Simulation summary

Compound & System & Method & Remark & Result \\
\hline
clean amorphous HfO2 & reaction MoO2Cl2 → MoO2Cl* + Cl* at a full inhibitor layer of aniline (bound by aniline → C6H6N* + H*; 1.7 per nm²), less one molecule per cell,, supercell area 1.19 nm², p_gas = 10 Pa & transition-state theory on rev-vdW-DF2//r2SCAN+rVV10 & not checked against measurements; an upper limit; one patch of a glass that a learned potential made; the reference layer relaxed to a lower form; with estimated vibrations & lg of the reactive collision probability at the surface at 400 °C -0.3 \\
pristine (100) surface of TiN & reaction [CH3O]* + Mo(CO)6 → [CH3O]Mo(CO)5* + CO at a full inhibitor layer of trimethoxy(propyl)silane (bound by Si(nPr)(OMe)3 → SiC5H13O2* + CH3O*; 1.7 per nm²), less one molecule per cell,, supercell area 1.78 nm², p_gas = 10 Pa & transition-state theory on rev-vdW-DF2//r2SCAN+rVV10 & not checked against measurements; an upper limit; with estimated vibrations & lg of the reactive collision probability at the surface at 250 °C -1.3 \\